DFT results

At the r2SCAN with HSE06 band edges level, a Ba-on-Cd antisite defect in Ba$_3$CdO$_9$Ta$_2$ (P$\bar{3}$m1, trigonal) (at the allowed chemical potentials that minimize its formation energy) shows an E$_{form}$ (E$_F$ at midgap) of 1.51 eV.
According to r2SCAN with HSE06 band edges, a Ta interstitial in M-O$_4$TaY (at the allowed chemical potentials that minimize its formation energy) (remark: further charges may be stable) has an E$_{form}$ (E$_F$ at midgap) of 1.24 eV.
According to r2SCAN with HSE06 band edges, a Sr interstitial in Al$_6$O$_{11}$Sr$_2$ (Pnnm, orthorhombic) (at the allowed chemical potentials that minimize its formation energy) has an E$_{form}$ (E$_F$ at midgap) of 0.61 eV.
At the r2SCAN+rVV10 with HSE06 band edges level, Mn incorporated on the Ba sublattice in Ba$_3$P$_2$Se$_8$ (P2$_1$/c, monoclinic) (site 4e, (x, y, z) = (0.42, 0.52, 0.33), μ limit with the lowest defect E$_{form}$) shows an E$_{form}$ (E$_F$ at midgap) of 1.89 eV.